At the r2SCAN+rVV10 level, cubic LaTe(100)/grossite CaAl4O7(100) (remark: this method failed a lab check: work of separation) shows an interface separation energy of 0.64 J/m².
At the r2SCAN meta-GGA level, interstitial Cl at the MoSi2(001)/Si(110) interface (incorporated dose: 0.8x10^14 at/cm2) (remark: another sort of site lies lower; an idealized interface; this method failed its lab check) shows a change in n-type Schottky barrier height (doped − undoped) of -0.10 eV.
According to r2SCAN with HSE06 band edges, RuB2/β-Ga2O3(010) (remark: this method failed its lab check) has an n-type Schottky barrier height of 0.31 eV and a p-type Schottky barrier height of 3.88 eV.
According to r2SCAN+rVV10, bcc Mo(110)/perovskite KMgH3(110) has a shortest interfacial contact distance of 1.90 angstrom and an interfacial dipole shift of 2.07 eV.
At the r2SCAN meta-GGA level, VH2/InP(110) shows an energy per unit interface area of 1.12 J/m².
According to r2SCAN+rVV10 with HSE06 band edges, the hexagonal Nb2AlC(0001)/rhombohedral BaTiO3(11-20) interface (remark: this method failed a lab check: a barrier's change between two metals on one substrate) has an n-type Schottky barrier height of 0.23 eV and a p-type Schottky barrier height of 3.44 eV.
According to r2SCAN+rVV10, a Co(0001)/rock salt-structured ScN(001) stack has an interlayer distance at the interface of 2.25 angstrom.
At the HSE06 with spin–orbit coupling level, Si0.53125Ge0.34375Sn0.125/Ge on Si0.3125Ge0.6875(001) shows an Ec(Ge) - Ec(Si0.53125Ge0.34375Sn0.125) of 0.188 eV, an Ev(Si0.53125Ge0.34375Sn0.125) - Ev(Ge) of -0.242 eV, a calculated Eg(Si0.53125Ge0.34375Sn0.125) of 0.753 eV and a calculated Eg(Ge) of 0.699 eV.
According to HSE06 with spin–orbit coupling, the junction between Ga0.8125Al0.1875N and Ga0.625Al0.375N, coherently strained to (0001)-oriented AlN (remark: this method failed a lab check: barrier for holes) has an Ev(Al0.1875Ga0.8125N) - Ev(Al0.375Ga0.625N) of 0.153 eV.
At the r2SCAN meta-GGA level, Er2Pt/diamond(111) shows an energy per unit interface area of 2.67 J/m².
According to r2SCAN+rVV10 with HSE06 band edges, Pa-3 PtAs2(110) on Pm-3m RbGeI3(110) has an Ec(PtAs2) - Ec(RbGeI3) of -0.93 eV.
According to r2SCAN+rVV10 with HSE06 band edges, cubic CuBr(100) deposited on tetragonal ZnGeAs2(100), lattice match 2 (remark: not checked against measurements) has an Ev(CuBr) - Ev(ZnGeAs2) of -0.37 eV and an Ec(CuBr) - Ec(ZnGeAs2) of 0.80 eV.